Simulation summary

When C2 Nb1 Zr1 [P4/mmm] (superlattice with a 1 + 1 repeat) is calculated with PBEsol, the mean density of states in a window of roughly ±0.4 eV centred on E_F is 0.307 states/eV per atom, the direction-averaged Drude plasma frequency is 5.919 eV, the ab-plane unscreened plasma frequency is 5.750 eV, the Drude plasma energy ħω_p along the c axis is 6.243 eV, the direction-averaged ρλ is 10.13 10⁻¹⁶ Ω m² and the ab-plane ρ × λ is 10.61 10⁻¹⁶ Ω m².